Task: estimate the DFT-PBEsol result for a neutral native La interstitial in tetragonal La5Ag2In (I4/mcm) (vs. pure elements, 32 atoms/cell).
Answer: formation energy 0.8 eV

Q: What does r2SCAN+D3(BJ) give for a neutral S vacancy (site 1 of 2) in TiSn4S2Se8 (P3m1) (45-atom cell, from the pure elements)?
A: The formation energy is 1.7 eV.

Q: What does DFT-PBEsol give for neutral antisite Cu on the P sublattice (4-fold site) in tetragonal La3Cu4P4O2 (I4/mmm) (vs. pure elements, 26 atoms/cell)?
A: The formation energy is 2.0 eV.

Task: estimate the r2SCAN+rVV10 result for neutral antisite Si on the Ge sublattice in orthorhombic Sc3Ni4Ge2Si2 (Immm) (vs. pure elements, 33 atoms/cell).
Answer: formation energy 0.0 eV

Task: estimate the MACE-MPA-0 (machine-learned potential) result for a neutral native In interstitial in rhombohedral Sc2InN (R-3m) (vs. pure elements, 28 atoms/cell).
Answer: formation energy 3.0 eV

Task: estimate the r2SCAN+SOC result for a neutral vacancy on the La sublattice in tetragonal CaLa2Pt2 (P4/mbm) (vs. pure elements, 30 atoms/cell) (remark: doubtful: it includes the strain energy of another functional's geometry).
Answer: formation energy 2.7 eV

Task: estimate the SevenNet-l3i5+D3(BJ) (machine-learned potential) result for a neutral vacancy on the N sublattice (site 6 of 8) in monoclinic ordered Sc0.625In0.25Ga0.125N (Cm) (vs. pure elements, 32 atoms/cell).
Answer: formation energy 2.6 eV

Q: What does rVV10 give for neutral antisite Ta on the Mo sublattice (site 1 of 5) in rhombohedral Ta3Mo5 (R3m) (32-atom supercell, Ta-rich conditions) (remark: doubtful: it includes the strain energy of another functional's geometry)?
A: The formation energy is -0.3 eV.

Task: estimate the vdW-DF-cx result for neutral F in an interstitial position in orthorhombic ordered Sn0.5Ge0.125Si0.375 (Amm2) (vs. pure elements, 32 atoms/cell) (remark: doubtful: it includes the strain energy of another functional's geometry).
Answer: formation energy -2.3 eV

Task: estimate the DFT-PBEsol result for a neutral vacancy on the Zn sublattice in orthorhombic Mg6ZnGa (Amm2) (vs. pure elements, 32 atoms/cell).
Answer: formation energy 0.8 eV

Task: estimate the DFT-PBEsol result for a neutral vacancy on the Ni sublattice in rhombohedral SrNi2As2O8 (R-3) (vs. pure elements, 52 atoms/cell).
Answer: formation energy 1.6 eV

Task: estimate the OFR2 result for a neutral Ga-on-Y antisite in SrYZn2Ga2 (P-3m1) (24-atom cell, from the pure elements) (remark: doubtful: it includes the strain energy of another functional's geometry).
Answer: formation energy 2.7 eV

Task: estimate the DFT (LDA) result for a neutral Se-on-S antisite (site 4 of 5) in Cd2Zn4S5Se (Cm) (36-atom cell, from the pure elements) (remark: doubtful: it includes the strain energy of another functional's geometry).
Answer: formation energy 0.2 eV

Q: What does LAK give for neutral B in an interstitial position in tetragonal SrRhSn (P4/nmm) (vs. pure elements, 24 atoms/cell) (remark: doubtful: it includes the strain energy of another functional's geometry)?
A: The formation energy is 1.2 eV.

Task: estimate the vdW-DF2 result for neutral antisite Se on the Mo sublattice in hexagonal MoVS2Se2 (P-6m2) (vs. pure elements, 24 atoms/cell) (remark: doubtful: it includes the strain energy of another functional's geometry).
Answer: formation energy 6.0 eV

Task: estimate the DFT-PBEsol result for a neutral native Ir interstitial in monoclinic Rh3IrGe4 (Pm) (vs. pure elements, 32 atoms/cell).
Answer: formation energy 2.5 eV

Q: What does DFT-PBEsol give for a neutral vacancy on the Hf sublattice in cubic MgHfFe4 (F-43m) (vs. pure elements, 24 atoms/cell)?
A: The formation energy is 4.5 eV.

Q: What does MS2 give for a neutral F interstitial in In3Ga2As4Sb (Cm) (30-atom cell, from the pure elements) (remark: doubtful: it includes the strain energy of another functional's geometry)?
A: The formation energy is -1.5 eV.

Task: estimate the MACE-MPA-0 (machine-learned potential) result for a neutral Fe vacancy in TaFe2Al (P4/mmm) (32-atom cell, from the pure elements).
Answer: formation energy 1.5 eV

Task: estimate the DFT-r2SCAN result for a neutral vacancy on the Zn sublattice (site 1 of 2) in monoclinic Cd2ZnTe3 (Pm) (vs. pure elements, 24 atoms/cell).
Answer: formation energy 2.7 eV

Q: What does DFT-r2SCAN give for a neutral vacancy on the Se sublattice in tetragonal Zn2SnSe4 (P-42m) (vs. pure elements, 28 atoms/cell)?
A: The formation energy is 1.8 eV.

Task: estimate the SevenNet-l3i5 (machine-learned potential) result for neutral H in an interstitial position in tetragonal Nb5Mo4Al (P4/mmm) (vs. pure elements, 40 atoms/cell).
Answer: formation energy 0.2 eV

Task: estimate the DFT (LDA) result for a neutral C interstitial in B2 YIn (Pm-3m) (32-atom cell, Y-rich) (remark: doubtful: it includes the strain energy of another functional's geometry).
Answer: formation energy 0.5 eV

Task: estimate the TM result for a neutral S vacancy (site 1 of 2) in TiS2I2 (C2/m) (30-atom cell, from the pure elements) (remark: doubtful: it includes the strain energy of another functional's geometry).
Answer: formation energy 0.5 eV

Task: estimate the OFR2 result for a neutral vacancy on the O sublattice (next to 2 V and 1 W) in monoclinic W2TiVO8 (P2/m) (vs. pure elements, 24 atoms/cell) (remark: not the ground state; doubtful: it includes the strain energy of another functional's geometry).
Answer: formation energy 5.8 eV

Task: estimate the DFT-r2SCAN result for neutral antisite Zn on the Si sublattice (next to 1 Si and 2 Zn) in monoclinic Y3Zn2Si4 (C2/m) (vs. pure elements, 27 atoms/cell).
Answer: formation energy 0.6 eV

Q: What does rev-vdW-DF2 give for a neutral Ca-on-Au antisite in CaAuAl (Pnma) (24-atom cell, from the pure elements) (remark: doubtful: it includes the strain energy of another functional's geometry)?
A: The formation energy is 3.5 eV.

Q: What does DFT-r2SCAN give for a neutral vacancy on the La sublattice in rhombohedral La2PdZnO6 (R-3) (vs. pure elements, 30 atoms/cell)?
A: The formation energy is 13.0 eV.

Q: What does DFT-PBEsol give for a neutral Fe-on-Mg antisite in MgTi2FeIr2Ga2 (P-4m2) (32-atom cell, from the pure elements)?
A: The formation energy is -0.7 eV.

Task: estimate the DFT-HSE06 result for a neutral vacancy on the S sublattice (site 1 of 2) in triclinic Ge3SSeTe (P1) (vs. pure elements, 36 atoms/cell).
Answer: formation energy 1.8 eV

Task: estimate the PET-OMat-S (machine-learned potential) result for a neutral vacancy on the Mg sublattice in trigonal Mg3Y3PtCuZn (P3) (vs. pure elements, 27 atoms/cell).
Answer: formation energy 1.4 eV

Q: What does OFR2 give for a neutral Au vacancy in La2Ni3AuAs4 (P-4m2) (40-atom cell, from the pure elements) (remark: doubtful: it includes the strain energy of another functional's geometry)?
A: The formation energy is -0.1 eV.